Computed values

BaPbZrNbO₆ [P4₂/mmc]; MACE-MPA-0 (machine-learned potential); highest zone-centre vibration of the computed cell: 653.4 cm⁻¹; energy relative to the F-43m order: 2.419 meV/atom
titanium orthosilicate [P4₁22]; rigid-ion Morse (force field); highest zone-centre vibration of the computed cell: 1058 cm⁻¹; energy relative to the F-43m order: 13.17 meV/atom
manganese selenide [I-4m2], -1% biaxial strain in the (110) plane; MACE-MPA-0 (machine-learned potential); highest zone-centre vibration of the computed cell: 180.8 cm⁻¹
PbMgCdSn₂S₅ [Amm2]; PET-MAD-S 1.6 (machine-learned potential); highest zone-centre vibration of the computed cell: 338.1 cm⁻¹; energy relative to the I4mm order with 40% unlike pairs: 0.269 meV/atom
Sr₂HfSnO₆ [P4/mbm]; MACE-MPA-0 (machine-learned potential); highest zone-centre vibration of the computed cell: 778.4 cm⁻¹; energy relative to the I4/m order: 10.55 meV/atom
Cd₂CrO₄ [Fmmm]; CHGNet 0.3.0 (machine-learned potential) (remark: not the ground state; doubtful: it relaxed to a cell whose proportions differ from the given one's by over 8%); highest zone-centre vibration of the computed cell: 636.7 cm⁻¹
CdFeO₂ [Pmmm]; MACE-MPA-0 (machine-learned potential) (remark: doubtful); highest zone-centre vibration of the computed cell: 494.1 cm⁻¹
LaBiAl₂O₆ [P4₂/mcm]; SevenNet-l3i5 (machine-learned potential); highest zone-centre vibration of the computed cell: 727.0 cm⁻¹; energy relative to the I-42m order: 3.102 meV/atom
La₂ScAlO₆ [P4/mcc]; SevenNet-0 (machine-learned potential); highest zone-centre vibration of the computed cell: 754.5 cm⁻¹; energy relative to the I4/m order: 19.00 meV/atom
VSbO₂Se₂ [Cmmm]; MACE-MPA-0 (machine-learned potential); highest zone-centre vibration of the computed cell: 406.3 cm⁻¹
KRbSeBr₆ [P4₂/mmc]; MACE-MPA-0 (machine-learned potential); highest zone-centre vibration of the computed cell: 203.2 cm⁻¹; energy relative to the I-4m2 order: -0.043 meV/atom
Sr₂RuSnO₆ [P4/mcc]; SevenNet-0 (machine-learned potential); highest zone-centre vibration of the computed cell: 709.4 cm⁻¹; energy relative to the I4/m order: -8.956 meV/atom
Hg2SSe [Cm]; DFT-PBEsol; highest zone-centre vibration of the computed cell: 259.1 cm⁻¹
MgMnTe₂ [P-4m2], +2.4% uniaxial strain along [001]; DFT-PBE; highest zone-centre vibration of the computed cell: 252.6 cm⁻¹; largest spin moment on one atom: 4.175 μB; energy relative to the unstrained cell: 1.264 meV/atom; uniaxial stress, positive in tension: 0.535 GPa
AuGaGeTe₄ [Aem2]; PET-MAD-S 1.6 (machine-learned potential); highest zone-centre vibration of the computed cell: 218.2 cm⁻¹; energy relative to the I-4 order: 63.35 meV/atom
MnFe2Al [I4/mmm], +1.5% biaxial strain in the (100) plane, other dimensions held; DFT-PBEsol; highest zone-centre vibration of the computed cell: 390.3 cm⁻¹; largest spin moment on one atom: 2.151 μB; energy relative to the unstrained cell: 8.247 meV/atom; mean in-plane stress, positive in tension: 7.720 GPa
Ni2CuSn [P4/mmm], P4/mmm order with 67% unlike pairs; PET-OMat-S (machine-learned potential); highest zone-centre vibration of the computed cell: 248.5 cm⁻¹; energy relative to the Fm-3m order: 61.65 meV/atom
iron [I4/mmm], -2.4% biaxial strain in the (110) plane; MEAM (force field); highest zone-centre vibration of the computed cell: 243.8 cm⁻¹; energy relative to the unstrained cell: 2.780 meV/atom; mean in-plane stress, positive in tension: -1.280 GPa
Sr2ZrTiO6 [P4/mcc]; MACE-MPA-0 (machine-learned potential); highest zone-centre vibration of the computed cell: 826.7 cm⁻¹; energy relative to the I4/m order: 12.23 meV/atom
rock salt indium nitride; DFT-PBEsol; highest zone-centre vibration of the computed cell: 479.0 cm⁻¹
CrMoO6 [P4/n]; DFT-PBE (remark: doubtful); highest zone-centre vibration of the computed cell: 1031 cm⁻¹
Pb2MnCuO4 [P4/mmm]; PET-OMat-S (machine-learned potential); highest zone-centre vibration of the computed cell: 619.3 cm⁻¹
WSO₆ [P4mm]; SevenNet-l3i5 (machine-learned potential); highest zone-centre vibration of the computed cell: 1247 cm⁻¹
Fe₄BiP [P4mm]; SevenNet-0 (machine-learned potential); highest zone-centre vibration of the computed cell: 343.0 cm⁻¹
TeMoO₆ [I4/m]; DFT (r2SCAN); highest zone-centre vibration of the computed cell: 984.9 cm⁻¹
K₃RbSeTe₄ [Imm2]; MACE-MPA-0 (machine-learned potential); highest zone-centre vibration of the computed cell: 148.5 cm⁻¹; energy relative to the R3m order: -1.312 meV/atom
rhombohedral antimony; DFT (r2SCAN); highest zone-centre vibration of the computed cell: 160.0 cm⁻¹
CaZn₃O₄ [Amm2]; RPBE; highest zone-centre vibration of the computed cell: 520.9 cm⁻¹; energy relative to the I-42m order: 36.26 meV/atom
TlGaTeSe [Ama2]; MACE-MPA-0 (machine-learned potential); highest zone-centre vibration of the computed cell: 227.5 cm⁻¹; energy relative to the Ima2 order: 0.287 meV/atom
MgAl₂ZrO₆ [Pmma], Pmma order with 67% unlike pairs; MACE-MPA-0 (machine-learned potential); highest zone-centre vibration of the computed cell: 745.2 cm⁻¹; energy relative to the Imm2 order: 14.18 meV/atom
scandia [C2/m]; MACE-MPA-0 (machine-learned potential); highest zone-centre vibration of the computed cell: 622.0 cm⁻¹
ordered Sn₀.₂₅Si₀.₇₅O₂ [Immm]; rigid-ion Morse (force field); highest zone-centre vibration of the computed cell: 1022 cm⁻¹; energy relative to the Cmmm order: -2.948 meV/atom